First-principles data

| Compound | Case | Functional | Remark | Rh 3d5/2 binding energy (referenced to the Fermi level, calibrated to one measured line) [eV] | Binding energy offset of the rhodium 3d5/2 photoemission peak from the substrate's own peak [eV] | Rh 3d5/2 XPS shift due to initial-state effects, measured from the substrate's own peak [eV] | Final-state (screening) contribution to the Rh 3d5/2 binding energy shift from the substrate line [eV] |
|---|---|---|---|---|---|---|---|
| clean Rh(111) | surface Rh atom (bonded to 9 Rh, and to N of the adsorbate; 0.1 Å above the adsorbate-free surface's top heavy atom; one of 3 alike) beside intact adsorbed N2O, coverage 1.01 per nm² | r2SCAN ΔSCF on r2SCAN+rVV10 geometries | at best metastable, as a reacted form is lower | 307.05 | -0.17 | -0.28 | 0.11 |